PBE run on rhombohedral Ca1 Fe4 O8 Zn1 (space group R3m), -3% uniaxial strain along [1-100] (remark: doubtful: the cells may differ in a second way, such as a distortion that only some of them made, so their differences needn't come from the stated change) finished: net spin moment = 0.57 μ_B/atom
PET-OMAD-S (machine-learned potential) run on hexagonal Ge3 Ti5 (space group P6_3/mcm), -1% uniaxial strain along [1-100] finished: energy relative to the unstrained structure = 0.903 meV/atom, uniaxial stress (+ tensile, − compressive) = -1.827 GPa
PBE+D3(BJ) run on rhombohedral Mo1 S1 Te1 (space group R3m), +2.4% biaxial strain in the (0001) plane finished: calculated E_g (direct) = 1.280 eV
PBEsol run on MgLaLuO4 (space group I4mm) finished: E_form = -3.22 eV/atom